First-principles data

compound  space group  case  functional  result
GaSiGe2  No. 1  -  optB86b-vdW  mean density of states in a window of roughly ±0.4 eV centred on EF 0.370 states/eV per atom
CaSiGe (11-20) surface  No. 160  9.7 Å film  DFT (r2SCAN)  specific surface energy 1.02 J/m²
C15 ZrMn2  Fd-3m  neutral Zr-on-Mn antisite, 24-atom cell  DFT (PBEsol)  mean density of states in a window of roughly ±0.4 eV centred on EF 1.220 states/eV per atom; degree of spin polarisation around EF 16.60 %; total spin moment per cell 7.6 Bohr magnetons; maximum atom-resolved spin moment 0.796 Bohr magnetons
NiAs-type ScTe  P63/mmc  S substituting for Te, under +1% of biaxial strain in the (0001) plane, 25% S  DFT (r2SCAN)  mean density of states in a window of roughly ±0.4 eV centred on EF 0.683 states/eV per atom